Computed values

[DFT (LDA)] NpRh3 in No. 221: TD-DFT optical penetration depth δp at λ = 30.4 nm = 11.0 nm, TD-DFT optical penetration depth δp at λ = 58.4 nm = 6.0 nm, TDDFT reflectance at 30.4 nm = 2.42 %, TDDFT reflectance at 58.4 nm = 15.2 %
[DFT (LDA)] W4Tc in No. 87: TD-DFT optical penetration depth δp at λ = 30.4 nm = 12.3 nm, TD-DFT optical penetration depth δp at λ = 58.4 nm = 5.1 nm, TDDFT reflectance at 30.4 nm = 1.18 %, TDDFT reflectance at 58.4 nm = 45.3 %
[DFT (LDA)] EuCl2 in No. 225: TD-DFT optical penetration depth δp at λ = 30.4 nm = 37.3 nm, TD-DFT optical penetration depth δp at λ = 58.4 nm = 15.7 nm, TDDFT reflectance at 30.4 nm = 0.70 %, TDDFT reflectance at 58.4 nm = 2.7 %, ratio of the absorption depth at 30.4 nm to that at 58.4 nm = 2.4
[DFT (LDA)] calcite-type AlBO3 in R-3c: TD-DFT optical penetration depth δp at λ = 30.4 nm = 19.6 nm, TD-DFT optical penetration depth δp at λ = 58.4 nm = 5.1 nm, TDDFT reflectance at 30.4 nm = 1.23 %, TDDFT reflectance at 58.4 nm = 23.2 %
[DFT (LDA)] RbAlS8 in No. 82: TD-DFT optical penetration depth δp at λ = 30.4 nm = 170.9 nm, TD-DFT optical penetration depth δp at λ = 58.4 nm = 17.5 nm, TDDFT reflectance at 30.4 nm = 0.21 %, TDDFT reflectance at 58.4 nm = 5.9 %, ratio of the absorption depth at 30.4 nm to that at 58.4 nm = 9.8
[DFT (LDA)] Li5S2Cl in P3m1: TD-DFT optical penetration depth δp at λ = 30.4 nm = 658.4 nm, TD-DFT optical penetration depth δp at λ = 58.4 nm = 23.7 nm, TDDFT reflectance at 30.4 nm = 0.10 %, TDDFT reflectance at 58.4 nm = 4.2 %, ratio of the absorption depth at 30.4 nm to that at 58.4 nm = 27.8
[DFT-r2SCAN] AlIrO4 in Cmmm: TD-DFT optical penetration depth δp at λ = 30.4 nm = 13.7 nm, TD-DFT optical penetration depth δp at λ = 58.4 nm = 5.7 nm, TDDFT reflectance at 30.4 nm = 1.78 %, TDDFT reflectance at 58.4 nm = 16.2 %
[DFT (LDA)] EuAgCl4 in No. 88: TD-DFT optical penetration depth δp at λ = 30.4 nm = 32.5 nm, TD-DFT optical penetration depth δp at λ = 58.4 nm = 11.4 nm, TDDFT reflectance at 30.4 nm = 0.56 %, TDDFT reflectance at 58.4 nm = 6.4 %, ratio of the absorption depth at 30.4 nm to that at 58.4 nm = 2.9
[DFT-r2SCAN] WReC in P3m1: TD-DFT optical penetration depth δp at λ = 30.4 nm = 21.6 nm, TD-DFT optical penetration depth δp at λ = 58.4 nm = 5.2 nm, TDDFT reflectance at 30.4 nm = 0.35 %, TDDFT reflectance at 58.4 nm = 32.8 %
[DFT (LDA)] IrBeAl in No. 129: TD-DFT optical penetration depth δp at λ = 30.4 nm = 24.6 nm, TD-DFT optical penetration depth δp at λ = 58.4 nm = 9.7 nm, TDDFT reflectance at 30.4 nm = 0.83 %, TDDFT reflectance at 58.4 nm = 19.5 %
[DFT (LDA)] PtB in R-3m: TD-DFT optical penetration depth δp at λ = 30.4 nm = 13.2 nm, TD-DFT optical penetration depth δp at λ = 58.4 nm = 6.3 nm, TDDFT reflectance at 30.4 nm = 1.94 %, TDDFT reflectance at 58.4 nm = 20.9 %
[DFT-r2SCAN] WRe2Al in No. 225: TD-DFT optical penetration depth δp at λ = 30.4 nm = 40.6 nm, TD-DFT optical penetration depth δp at λ = 58.4 nm = 6.8 nm, TDDFT reflectance at 30.4 nm = 0.11 %, TDDFT reflectance at 58.4 nm = 29.7 %
[DFT (LDA)] Cs2LiAlBr6 in No. 225: TD-DFT optical penetration depth δp at λ = 30.4 nm = 106.1 nm, TD-DFT optical penetration depth δp at λ = 58.4 nm = 14.1 nm, TDDFT reflectance at 30.4 nm = 0.44 %, TDDFT reflectance at 58.4 nm = 9.8 %, ratio of the absorption depth at 30.4 nm to that at 58.4 nm = 7.5
[DFT (LDA)] MoB2 in P63/mmc: TD-DFT optical penetration depth δp at λ = 30.4 nm = 10.6 nm, TD-DFT optical penetration depth δp at λ = 58.4 nm = 7.0 nm, TDDFT reflectance at 30.4 nm = 1.77 %, TDDFT reflectance at 58.4 nm = 35.4 %
[DFT (LDA)] AcS3 in No. 176: TD-DFT optical penetration depth δp at λ = 30.4 nm = 168.6 nm, TD-DFT optical penetration depth δp at λ = 58.4 nm = 14.0 nm, TDDFT reflectance at 30.4 nm = 0.24 %, TDDFT reflectance at 58.4 nm = 4.6 %, ratio of the absorption depth at 30.4 nm to that at 58.4 nm = 12.1
[DFT (LDA)] cubic CsEuCl3: TD-DFT optical penetration depth δp at λ = 30.4 nm = 61.5 nm, TD-DFT optical penetration depth δp at λ = 58.4 nm = 15.6 nm, TDDFT reflectance at 30.4 nm = 0.46 %, TDDFT reflectance at 58.4 nm = 3.0 %, ratio of the absorption depth at 30.4 nm to that at 58.4 nm = 3.9
[DFT (LDA)] Be2PH2Cl3 in C2: TD-DFT optical penetration depth δp at λ = 30.4 nm = 283.9 nm, TD-DFT optical penetration depth δp at λ = 58.4 nm = 14.7 nm, TDDFT reflectance at 30.4 nm = 0.26 %, TDDFT reflectance at 58.4 nm = 8.2 %, ratio of the absorption depth at 30.4 nm to that at 58.4 nm = 19.4
[DFT (LDA)] YbHCl in No. 129: TD-DFT optical penetration depth δp at λ = 30.4 nm = 21.6 nm, TD-DFT optical penetration depth δp at λ = 58.4 nm = 14.1 nm, TDDFT reflectance at 30.4 nm = 0.90 %, TDDFT reflectance at 58.4 nm = 5.4 %, ratio of the absorption depth at 30.4 nm to that at 58.4 nm = 1.5
[DFT (LDA)] MgBeAlCl7 in No. 146: TD-DFT optical penetration depth δp at λ = 30.4 nm = 435.1 nm, TD-DFT optical penetration depth δp at λ = 58.4 nm = 15.7 nm, TDDFT reflectance at 30.4 nm = 0.19 %, TDDFT reflectance at 58.4 nm = 5.0 %, ratio of the absorption depth at 30.4 nm to that at 58.4 nm = 27.8
[DFT (LDA)] NpCl4 in No. 141: TD-DFT optical penetration depth δp at λ = 30.4 nm = 48.9 nm, TD-DFT optical penetration depth δp at λ = 58.4 nm = 9.1 nm, TDDFT reflectance at 30.4 nm = 0.59 %, TDDFT reflectance at 58.4 nm = 10.5 %, ratio of the absorption depth at 30.4 nm to that at 58.4 nm = 5.4
[DFT (LDA)] ThCl4 in I41/amd: TD-DFT optical penetration depth δp at λ = 30.4 nm = 65.1 nm, TD-DFT optical penetration depth δp at λ = 58.4 nm = 9.4 nm, TDDFT reflectance at 30.4 nm = 0.62 %, TDDFT reflectance at 58.4 nm = 8.7 %, ratio of the absorption depth at 30.4 nm to that at 58.4 nm = 7.0
[DFT (LDA)] ThB2C in No. 166: TD-DFT optical penetration depth δp at λ = 30.4 nm = 26.3 nm, TD-DFT optical penetration depth δp at λ = 58.4 nm = 9.1 nm, TDDFT reflectance at 30.4 nm = 1.72 %, TDDFT reflectance at 58.4 nm = 9.6 %
[DFT (LDA)] NiCN2 in No. 194: TD-DFT optical penetration depth δp at λ = 30.4 nm = 15.6 nm, TD-DFT optical penetration depth δp at λ = 58.4 nm = 7.5 nm, TDDFT reflectance at 30.4 nm = 1.48 %, TDDFT reflectance at 58.4 nm = 13.1 %
[DFT (LDA)] VMoC2 in No. 194: TD-DFT optical penetration depth δp at λ = 30.4 nm = 11.5 nm, TD-DFT optical penetration depth δp at λ = 58.4 nm = 5.4 nm, TDDFT reflectance at 30.4 nm = 1.14 %, TDDFT reflectance at 58.4 nm = 27.4 %
[DFT (LDA)] EuPt3B in No. 99: TD-DFT optical penetration depth δp at λ = 30.4 nm = 11.2 nm, TD-DFT optical penetration depth δp at λ = 58.4 nm = 6.1 nm, TDDFT reflectance at 30.4 nm = 2.4 %, TDDFT reflectance at 58.4 nm = 13.1 %
[DFT (LDA)] VRu3B8 in No. 25: TD-DFT optical penetration depth δp at λ = 30.4 nm = 25.0 nm, TD-DFT optical penetration depth δp at λ = 58.4 nm = 6.1 nm, TDDFT reflectance at 30.4 nm = 1.03 %, TDDFT reflectance at 58.4 nm = 33.0 %
[DFT (LDA)] Mg2NCl in No. 166: TD-DFT optical penetration depth δp at λ = 30.4 nm = 83.9 nm, TD-DFT optical penetration depth δp at λ = 58.4 nm = 20.5 nm, TDDFT reflectance at 30.4 nm = 0.23 %, TDDFT reflectance at 58.4 nm = 5.8 %, ratio of the absorption depth at 30.4 nm to that at 58.4 nm = 4.1
[DFT (LDA)] KAlS2 in No. 140: TD-DFT optical penetration depth δp at λ = 30.4 nm = 104.2 nm, TD-DFT optical penetration depth δp at λ = 58.4 nm = 16.3 nm, TDDFT reflectance at 30.4 nm = 0.44 %, TDDFT reflectance at 58.4 nm = 4.6 %, ratio of the absorption depth at 30.4 nm to that at 58.4 nm = 6.4
[DFT (LDA)] MgS2 in P-421m: TD-DFT optical penetration depth δp at λ = 30.4 nm = 422.6 nm, TD-DFT optical penetration depth δp at λ = 58.4 nm = 19.9 nm, TDDFT reflectance at 30.4 nm = 0.15 %, TDDFT reflectance at 58.4 nm = 7.2 %, ratio of the absorption depth at 30.4 nm to that at 58.4 nm = 21.2
[DFT (LDA)] Gd2Mo2C3 in No. 12: TD-DFT optical penetration depth δp at λ = 30.4 nm = 13.4 nm, TD-DFT optical penetration depth δp at λ = 58.4 nm = 10.1 nm, TDDFT reflectance at 30.4 nm = 1.32 %, TDDFT reflectance at 58.4 nm = 6.9 %
[DFT (LDA)] Ru3RhB6 in No. 187: TD-DFT optical penetration depth δp at λ = 30.4 nm = 21.3 nm, TD-DFT optical penetration depth δp at λ = 58.4 nm = 5.3 nm, TDDFT reflectance at 30.4 nm = 1.41 %, TDDFT reflectance at 58.4 nm = 34.3 %
[DFT-r2SCAN] rock-salt LiCl in Fm-3m: TD-DFT optical penetration depth δp at λ = 30.4 nm = 342.5 nm, TD-DFT optical penetration depth δp at λ = 58.4 nm = 10.8 nm, TDDFT reflectance at 30.4 nm = 0.28 %, TDDFT reflectance at 58.4 nm = 7.6 %, ratio of the absorption depth at 30.4 nm to that at 58.4 nm = 31.8